Task: estimate the r²SCAN+rVV10 result for monoclinic Cs$_{2}$AgH$_{2}$I$_{2}$F$_{3}$(150) surface in C2, no. 5.
Answer: γ$_{surf}$ 0.22 J/m2

Q: What does r²SCAN give for monoclinic Fe$_{2}$Au$_{3}$B(001) surface in P2$_{1}$/m, no. 11?
A: The γ$_{surf}$ is 0.79 J/m2.

Q: What does r²SCAN give for monoclinic MnFeCo(102) surface in P2$_{1}$/m, no. 11?
A: The γ$_{surf}$ is 2.13 J/m2.

Task: estimate the PBEsol result for the (11-20) surface of V3Se4 in P63/m.
Answer: γ$_{surf}$ 0.77 J/m2